[r2SCAN] MgCd2ZnAs4 (11-1) surface (P21, monoclinic): surface energy = 0.6 J/m²
[r²SCAN+rVV10] AlSb (111) surface (Pm-3n, cubic): surface energy = 0.4 J/m²
[r2SCAN] Ca3Rh5In (10-11) surface (P-3m1, trigonal): surface energy = 1.4 J/m²
[r2SCAN] Sc2GaS4 (01-15) surface (R-3m, rhombohedral): surface energy = 0.4 J/m²
[r2SCAN] Ca3La7Ce3N13 (21-31) surface (R3, rhombohedral): surface energy = 0.8 J/m²
[r2SCAN] Sc3SiN2 (P63/mmc), (10-11) surface: surface energy = 1.6 J/m²
[PBEsol] Hf5Mo3O (113) surface (P4/mmm, tetragonal): surface energy = 2.4 J/m²
[r2SCAN] Ca3LaHfTaO9 (11-2) surface (P21/c, monoclinic): surface energy = 1.3 J/m²
[PBEsol] BaNi4 (0001) surface (P-3, trigonal): surface energy = 0.3 J/m²
[r2SCAN] ScAlTeO6 (11-22) surface (P312, trigonal): surface energy = 1.4 J/m²
[r2SCAN] RuGa2Al (P42/mnm), (112) surface: surface energy = 1.6 J/m²
[r²SCAN+rVV10] Cs2NiTe2 (201) surface (Pbam, orthorhombic), no spin: surface energy = 0.4 J/m²
[r2SCAN] PbSc2Te4 (Pnma), (101) surface: surface energy = 0.5 J/m²
[r2SCAN] VMo2 (11-21) surface (P-3m1, trigonal): surface energy = 3.4 J/m²
[r2SCAN] W3SiC (130) surface (Cmcm, orthorhombic): surface energy = 1.2 J/m²
[r2SCAN] WFe2Zn (Fm-3m), (210) surface: surface energy = 2.7 J/m²
[r2SCAN] Zn2Si2As3P (11-1) surface (C2, monoclinic): surface energy = 0.8 J/m²
[r²SCAN+U] V2Mo2O11 (001) surface (C2/m, monoclinic): surface energy = 0.1 J/m²
[r²SCAN+rVV10] Nd4O5Se (0001) surface (P-3m1, trigonal): surface energy = 1.2 J/m²
[r2SCAN] Ta5Nb2 (11-22) surface (P6/mmm, hexagonal): surface energy = 2.5 J/m²
[r2SCAN] YThB5 (111) surface (P21/c, monoclinic): surface energy = 1.6 J/m²
[r2SCAN] Sc3RuN (110) surface (Pm-3m, cubic): surface energy = 1.3 J/m²
[r²SCAN+rVV10] InGa2AlSb4 (P-42m), (001) surface: surface energy = 0.8 J/m²
[r2SCAN] Li2BeTe2 (I-42d), (110) surface: surface energy = 0.3 J/m²